Computed values

formula & symmetry & case & functional & result \\
\hline
Mg3ZnO4 & Pm-3m, No. 221 & ε_biax = -1% in the (001) plane & r2SCAN meta-GGA & V/N 9.3 Å³/atom \\
TaW & P4/nmm, No. 129 & (2,2) superlattice & r2SCAN meta-GGA & density of states within about 0.4 eV of the Fermi energy 0.626 states/eV per atom; unscreened plasma energy averaged over polarisation directions 7.450 eV; unscreened plasma energy in the basal plane 7.614 eV; intraband plasma frequency ωp (E ∥ c) 7.112 eV; ρ × λ (directional average) 7.280 10⁻¹⁶ Ω m²; ρλ figure of merit for basal-plane transport 6.979 10⁻¹⁶ Ω m² \\